Simulation summary

With r2SCAN, we obtain for Pt₃Rh₂Al (Cmmm) (using the Pt₃Cu₂Al cell parameters) a bulk modulus B0 of 312 GPa.
With r2SCAN, we obtain for Ga₂InAs₂Sb (P3m1) a crystal density of 5.442 g cm⁻³, a mean NN distance of 2.551 Å, an a of 4.208 Å, a lattice parameter c of 20.93 Å and an average distance from the In site to its 4 nearest neighbors of 2.662 Å.
With r2SCAN, we obtain for ordered SrHf₀.₅Ti₀.₅Se₃ (P4mm) a volume per atom of 27 Å³ per atom.
With optB86b-vdW, we obtain for MnPd (P4/mmm) (uniaxially strained by +1.5% along [001]) a net magnetic moment μ of 0.0 μB/atom.
Calculations on CoPtCu3Al3 (P4mm) (on the lattice of CoPtNi3Al3) with PBEsol yield a density of states N(E) averaged over approximately EF ± 0.2 eV of 0.316 states/eV per atom, a spin polarization around the Fermi energy of 8.61 %, a Hill-averaged shear modulus GH of 69.18 GPa, a Young's modulus (Voigt–Reuss–Hill average) of 187.3 GPa, a C11 of 271.8 GPa and a C12 of 170.4 GPa.
Calculations on PdTa₂Ge₂ (C2/m) with MACE-MPA-0 (machine-learned potential) yield a volume per atom of 16 Å³ per atom.
Calculations on ZrGe₂ (P6₂22) (using the TiGe₂ cell parameters) with PBEsol yield a density of states N(E) averaged over approximately EF ± 0.2 eV of 0.399 states/eV per atom.
With r2SCAN, we obtain for Mn₂NiAl₃ (P4/mmm) a 589 nm reflectivity of 48.96 %, a real part of the complex refractive index at 589 nm of 2.655, an Im(ñ) at 589 nm of 2.729, a real part of the complex refractive index at 193 nm of 1.849 and an Im(ñ) at 193 nm of 2.443.